FeCr2S4 (iron chromium sulfide) (space group C2/m), (001) face, 5.1 Å thick film; r2SCAN meta-GGA; nearest-neighbor distance averaged over all atoms: 2.169 angstrom; slab thickness between the outermost nuclei: 4.239 angstrom; minimum interatomic distance: 2.125 angstrom
TaMoS2Te2 (space group Pm), 2D sheet, 1-layer slab; r²SCAN+rVV10; nearest-neighbor distance averaged over all atoms: 2.529 angstrom; geometric thickness (center to center of the outermost atoms): 3.350 angstrom; lattice parameter a: 3.448 angstrom; b-axis length: 5.978 angstrom